Task: estimate the r²SCAN result for Fe3Co3Pt2 [Amm2, no. 38].
Answer: modulus of elasticity in shear 85 GPa and tensile modulus 224 GPa

Task: estimate the r2SCAN+rVV10 result for BiInSe2 [C2/m, no. 12].
Answer: modulus of elasticity in shear 12 GPa and tensile modulus 33 GPa

Q: What does r²SCAN give for Co3Pt [Pmm2, no. 25]?
A: The modulus of elasticity in shear is 99 GPa and the tensile modulus is 260 GPa.

Q: What does r²SCAN give for Nb4O5 [P42/nmc, no. 137]?
A: The modulus of elasticity in shear is 127 GPa and the tensile modulus is 325 GPa.